Computed values

compound & symmetry & case & functional & remark & result \\
\hline
TaW3 & Immm & (010) surface, 4.5 Å film & optB86b-vdW & doubtful: it includes the strain energy of another functional's geometry & γ$_{surf}$ 3.39 J/m² \\
Ag$_{2}$Sn & No. 139 & (100)-oriented surface, 7.3-Å-thick slab & HSE06 & - & electronic density of states near the Fermi level (within about 0.2 eV) 0.347 states/eV per atom \\
BaRh2F12 & P-1 & sheet, 2 layers & LDA & - & cleavage energy E$_{cl}$ 0.46 J/m² \\
ZrAuCu & No. 187 & - & PBEsol & - & electronic density of states near the Fermi level (within about 0.4 eV) 0.614 states/eV per atom \\